Within DFT (r2SCAN), CoAl (space group Pm-3m) (in uniaxial strain normal to (100), lateral lattice held) (remark: run without spin, though a magnetic state lies lower at the highest stress; past the first instability in r2SCAN) is found to have an in-plane normal stress σ_[010] at σ_max (+ for tension) of 23.5 GPa, an in-plane normal stress component orthogonal to [010] at the stress maximum (positive if tensile) of 23.5 GPa, a shortest Co–Co bond length at peak stress among bonds present in the unstrained crystal of 2.82 Å, a largest separation of initially neighboring cobalt atoms at the highest stress reached of 4.43 Å, a shortest Al–Al bond length at peak stress among bonds present in the unstrained crystal of 2.82 Å and a largest separation of initially neighboring aluminum atoms at the highest stress reached of 4.43 Å.